According to HSEsol, Zn2SO4 (P2/c) has a calculated smallest direct gap of 4.343 eV.
According to vdW-DF3-opt2, Au2Mg2Ca (I4/mmm) has a density of states within about 0.2 eV of the Fermi level of 0.454 states/eV per atom.
According to optB86b-vdW, Sn4C2AsSe (P-6m2) has a density of states within about 0.2 eV of the Fermi level of 0.247 states/eV per atom.
According to r2SCAN meta-GGA, InAl2As3 (Cmc2_1) (+1.5% [001] uniaxial strain) has an energy relative to the unstrained cell of 2.256 meV/atom and a uniaxial stress, positive in tension of 1.960 GPa.
According to PBEsol+D3(BJ), Ba2AsBr (R-3m) has a shear modulus (Hill average) of 19.22 GPa, a Young's modulus (Hill average) of 49.09 GPa, an elastic constant C11 of 67.23 GPa, an elastic constant C12 of 21.44 GPa and an elastic constant C13 of 28.98 GPa.
According to MACE-MPA-0 (machine-learned potential), PdCo4Fe2 (R3m) has an elastic constant C44 of 48.44 GPa, a Poisson's ratio (Hill average) of 0.346, a longitudinal speed of sound in a polycrystal of 5.294 km/s, a transverse speed of sound in a polycrystal of 2.566 km/s and an elastic Debye temperature of 373.6 K.
According to r2SCAN+rVV10, β-lead(II) oxide (Pbcm) (pressure: 3 GPa) has a mean electron mass of 0.28 m_e.
According to PBEsol+U, UPS (P4/nmm) has a density of states within about 0.2 eV of the Fermi level of 0.374 states/eV per atom, a spin polarisation near the Fermi level of 39.02 % and a largest spin moment on one atom of 2.132 μB. As measured, UPS (P4/nmm) has an ordered moment of 1.6 μB (ZrSiS type, for U).